When FeNi2O3 (P-3m1) (biaxial ε_∥ = -0.8%, (10-10) plane) is calculated with GGA-PBE (remark: not the ground state), the density of states N(E) averaged over approximately E_F ± 0.2 eV is 0.830 states/eV per atom, the spin polarization near E_F is -51.42 % and the max. atomic spin moment m_s is 3.623 Bohr magnetons.
When Ga2NP (P-6m2) is calculated with optB88-vdW (remark: doubtful), the density of states N(E) averaged over approximately E_F ± 0.2 eV is 0.133 states/eV per atom.
We ran WC on CoNi2GeAl2 (P4mm) and found that its density of states N(E) averaged over approximately E_F ± 0.2 eV is 0.493 states/eV per atom, its spin polarization near E_F is -5.26 % and its max. atomic spin moment m_s is 0.605 Bohr magnetons.
When HfSi3C2Ge2 (P3m1) is calculated with DFT-LDA (remark: doubtful), the density of states N(E) averaged over approximately E_F ± 0.2 eV is 0.128 states/eV per atom.